{"compound": "single manganese adatom on a bare TiC(100) surface", "method": "rev-vdW-DF2", "remark": "the same calculation in r2SCAN+rVV10 missed its lab check on metal adatoms; functionals disagree on its spin", "adsorption energy from the free atom (negative if bound) [eV]": -2.134}
{"compound": "a single Ru adatom on Ta(110) with Pb in a quarter of its top layer", "method": "RPBE", "remark": "the same calculation in r2SCAN+rVV10 missed its lab check on metal adatoms; the added element's arrangement is assumed", "adsorption energy from the free atom (negative if bound) [eV]": -5.749}
{"compound": "isolated gold adatom on the (0001) surface of ruthenium subjected to 3% tensile biaxial strain", "method": "r2SCAN+rVV10", "remark": "this method missed its lab check on metal adatoms", "adsorption energy from the free atom (negative if bound) [eV]": -3.827}
{"compound": "one adsorbed P atom on an W(211) substrate", "method": "r2SCAN+rVV10", "remark": "not checked against measurements; the program warned about an electronic state; the slab's magnetism may be an artefact", "adsorption energy from the free atom (negative if bound) [eV]": -6.231}